Task: estimate the phonons alone in PBEsol, with the spins held in order, at 300 K result for CoNi₆Cu (space group #225).
Answer: phonon-limited resistivity at 300 K 2.18 μΩ cm and phonon-limited mean free path of electrons at 300 K 62.6 nm

Task: estimate the phonons alone in PBEsol, with the spins held in order, at 300 K result for MnAlSi (space group #129).
Answer: phonon-limited resistivity at 300 K 35.09 μΩ cm and phonon-limited mean free path of electrons at 300 K 9.1 nm

Q: What does the Boltzmann equation for a metal (on r2SCAN's electron-phonon coupling, with PBEsol's spin-orbit correction) give for Sc₄SnSb₃ (space group #221) (spin-orbit: if heavy)?
A: The phonon-limited resistivity at 300 K is 24.06 μΩ cm, the phonon-limited resistivity at 300 K along the best direction in r2SCAN, with any correction for spin-orbit coupling is 24.06 μΩ cm, the ratio of the highest to the lowest resistivity by direction in r2SCAN, with any correction for spin-orbit coupling is 1.00, the mean free path of electrons at 300 K in r2SCAN, with any correction for spin-orbit coupling is 13.5 nm, the Drude lifetime of the electrons at 300 K in r2SCAN, with any correction for spin-orbit coupling is 20.8 fs and the resistivity at 300 K of a square wire 8 nm wide in r2SCAN, with any correction for spin-orbit coupling is 64.8 μΩ cm.

Q: What does the Boltzmann equation for a metal (on r2SCAN's electron-phonon coupling, with PBEsol's spin-orbit correction) give for Os2B (space group P63/mmc) (spin-orbit: if heavy)?
A: The phonon-limited resistivity at 300 K is 9.62 μΩ cm, the phonon-limited resistivity at 300 K along the best direction in r2SCAN, with any correction for spin-orbit coupling is 9.22 μΩ cm, the ratio of the highest to the lowest resistivity by direction in r2SCAN, with any correction for spin-orbit coupling is 1.07, the mean free path of electrons at 300 K in r2SCAN, with any correction for spin-orbit coupling is 11.6 nm, the Drude lifetime of the electrons at 300 K in r2SCAN, with any correction for spin-orbit coupling is 16.3 fs and the resistivity at 300 K of a square wire 8 nm wide in r2SCAN, with any correction for spin-orbit coupling is 16.0 μΩ cm.

Q: What does phonons alone in r2SCAN, at 300 K give for Cr₅C₄N (space group #38) (spin-orbit: if heavy)?
A: The phonon-limited resistivity at 300 K is 8.69 μΩ cm and the mean free path of electrons at 300 K in r2SCAN, with any correction for spin-orbit coupling is 24.1 nm.

Task: estimate the the Boltzmann equation for a metal (on r2SCAN's electron-phonon coupling, with PBEsol's spin-orbit correction) result for Hf₂NbHgB₄ (space group #187) (spin-orbit: if heavy).
Answer: phonon-limited resistivity at 300 K 12.86 μΩ cm, phonon-limited resistivity at 300 K along the best direction in r2SCAN, with any correction for spin-orbit coupling 9.56 μΩ cm, ratio of the highest to the lowest resistivity by direction in r2SCAN, with any correction for spin-orbit coupling 4.37, mean free path of electrons at 300 K in r2SCAN, with any correction for spin-orbit coupling 13.9 nm, Drude lifetime of the electrons at 300 K in r2SCAN, with any correction for spin-orbit coupling 20.5 fs and resistivity at 300 K of a square wire 8 nm wide in r2SCAN, with any correction for spin-orbit coupling 19.4 μΩ cm

Q: What does phonons alone in PBEsol, with the spins held in order, at 300 K give for CoNi2 (space group P-3m1)?
A: The phonon-limited resistivity at 300 K is 1.85 μΩ cm and the phonon-limited mean free path of electrons at 300 K is 70.0 nm.

Task: estimate the phonons alone in r2SCAN, at 300 K result for gamma-molybdenum monocarbide (spin-orbit: if heavy).
Answer: phonon-limited resistivity at 300 K 8.44 μΩ cm and mean free path of electrons at 300 K in r2SCAN, with any correction for spin-orbit coupling 22.5 nm
Experiment gives MoC (hexagonal) a resistivity of 50 μΩ cm.

Q: What does the Boltzmann equation for a metal (on r2SCAN's electron-phonon coupling, with PBEsol's spin-orbit correction) give for Al₂SbTe (space group #123) (spin-orbit: if heavy)?
A: The phonon-limited resistivity at 300 K is 12.03 μΩ cm, the phonon-limited resistivity at 300 K along the best direction in r2SCAN, with any correction for spin-orbit coupling is 11.44 μΩ cm, the ratio of the highest to the lowest resistivity by direction in r2SCAN, with any correction for spin-orbit coupling is 1.08, the mean free path of electrons at 300 K in r2SCAN, with any correction for spin-orbit coupling is 14.4 nm, the Drude lifetime of the electrons at 300 K in r2SCAN, with any correction for spin-orbit coupling is 11.1 fs and the resistivity at 300 K of a square wire 8 nm wide in r2SCAN, with any correction for spin-orbit coupling is 19.6 μΩ cm.

Q: What does the Boltzmann equation for a metal (on r2SCAN's electron-phonon coupling, with PBEsol's spin-orbit correction) give for Ir₄Zn₃Al (space group #229) (spin-orbit: if heavy)?
A: The phonon-limited resistivity at 300 K is 7.14 μΩ cm, the phonon-limited resistivity at 300 K along the best direction in r2SCAN, with any correction for spin-orbit coupling is 7.14 μΩ cm, the ratio of the highest to the lowest resistivity by direction in r2SCAN, with any correction for spin-orbit coupling is 1.00, the mean free path of electrons at 300 K in r2SCAN, with any correction for spin-orbit coupling is 13.4 nm, the Drude lifetime of the electrons at 300 K in r2SCAN, with any correction for spin-orbit coupling is 16.5 fs and the resistivity at 300 K of a square wire 8 nm wide in r2SCAN, with any correction for spin-orbit coupling is 17.6 μΩ cm.

Task: estimate the phonons alone in r2SCAN, at 300 K result for NiGaGe (space group F-43m) (spin-orbit: if heavy).
Answer: phonon-limited resistivity at 300 K 9.58 μΩ cm and mean free path of electrons at 300 K in r2SCAN, with any correction for spin-orbit coupling 10.0 nm

Q: What does phonons alone in r2SCAN, at 300 K give for Zr₃BSe₂ (space group #194) (spin-orbit: if heavy)?
A: The phonon-limited resistivity at 300 K is 25.24 μΩ cm and the mean free path of electrons at 300 K in r2SCAN, with any correction for spin-orbit coupling is 9.4 nm.

Task: estimate the phonons alone in PBEsol, with the spins held in order, at 300 K result for MnAg₃ (space group #129).
Answer: phonon-limited resistivity at 300 K 14.42 μΩ cm and phonon-limited mean free path of electrons at 300 K 17.0 nm

Task: estimate the phonons alone in PBEsol, with the spins held in order, at 300 K result for Fe₅Co₂Sn (space group #166).
Answer: phonon-limited resistivity at 300 K 7.64 μΩ cm and phonon-limited mean free path of electrons at 300 K 19.7 nm

Task: estimate the phonons alone in PBEsol, with the spins held in order, at 300 K result for FeNiPd2 (space group P4/mmm).
Answer: phonon-limited resistivity at 300 K 2.97 μΩ cm and phonon-limited mean free path of electrons at 300 K 56.4 nm

Task: estimate the phonons alone in PBEsol, with the spins held in order, at 300 K result for Fe5Co4Al (space group Amm2).
Answer: phonon-limited resistivity at 300 K 5.57 μΩ cm and phonon-limited mean free path of electrons at 300 K 29.3 nm